Simulation summary

NbMo3S8 (niobium molybdenum sulfide), neutral missing Mo atom (VMo) (site 3 of 3) in a sheet, 36 atoms per supercell by r2SCAN => vacuum work function 6.04 eV
2H-YCuO2 (space group P63/mmc), V substituting for Cu, 1 in 8 by r2SCAN => total magnetization of the cell 2 μB
Pd4Au3Al (space group I4/mmm), neutral Al-on-Au antisite (next to 4 Al and 8 Pd), 32-atom cell by r2SCAN => average outward relaxation of the first-neighbor shell around the defect -0.059 Å, maximum host-atom displacement 0.142 Å
V2W3Sn (space group Cmmm) by PET-MAD-S 1.6 (machine-learned potential) => VRH shear modulus G 75.91 GPa, E_VRH 203.8 GPa, Γ-point frequency of the computational cell's topmost phonon branch 283.5 cm⁻¹, enthalpy of mixing ΔH_mix from the Cmmm end members V5Sn and W5Sn 25.61 meV/atom, Poisson's ratio (Hill) 0.342, speed of sound (longitudinal, polycrystalline) 4.822 km/s
Sc-Ni-In compound Sc4Ni3In (space group C2/m) by r2SCAN => crystallographic density D_x 5.657 g/cm^3, average nearest-neighbor distance 2.703 Å, average distance between In and its 14 nearest neighbours 3.041 Å
Na2CdSiSe4(100) surface (space group I-42m), thickness t = 11.2 Å by HSE06 => calculated electronic band gap 2.95 eV
PbCd3SSe3 (space group Pmm2) by HSE06 => calculated electronic band gap 1.58 eV
ordered W0.5Mo0.5STe, neutral missing S atom (VS) (next to 2 Mo and 1 W) in a sheet, 36 atoms per supercell by LDA (remark: doubtful) => EA 3.79 eV
Y3SnC (yttrium tin carbide) (space group R-3m) by TM => density of electronic states g(E) within roughly 0.4 eV on either side of the Fermi level 0.429 states/eV per atom
ordered CdSe0.6Te0.4(010) surface (space group R3m), thickness t = 8.8 Å by PBEsol => EA 4.19 eV
ordered Ba0.75Sr0.25Si2 (space group P-3m1) by r2SCAN => crystallographic density D_x 3.998 g/cm^3, average nearest-neighbor distance 2.711 Å, a-axis lattice constant 8.072 Å, cell parameter along the c axis 5.330 Å, average distance between Ba and its 6 nearest neighbours 3.288 Å, average distance between Sr and its 6 nearest neighbours 3.235 Å
FrLuS2 (francium lutetium sulfide) (space group P6_3/mmc), (11-20) surface, thickness t = 4.0 Å by PBEsol => EA 2.20 eV
BiGaO3 (space group Pcca), (001) surface, 5.0 Å film by r2SCAN => EA 2.57 eV
Mo-Ir-Co compound Mo2Ir3Co3 (space group P-6m2), Co-site Rh (RhCo), on 1 of 9 sublattice sites by r2SCAN => density of electronic states g(E) within roughly 0.4 eV on either side of the Fermi level 0.593 states/eV per atom, spin polarisation near the Fermi level -5.01 %, total magnetization of the cell 10.34 μB, maximum local spin moment 1.569 μB
BaMnGa2Ge (barium manganese gallium germanide) (space group P2/m) by PBEsol+DMFT => largest lasting magnetic moment of any d shell in the paramagnetic regime 0.376 μB, largest instantaneous d-shell moment m_inst 1.998 μB
InAl2BAs4(11-20) surface (space group R3m), thickness t = 7.9 Å by HSE06 => calculated minimum vertical band gap 1.772 eV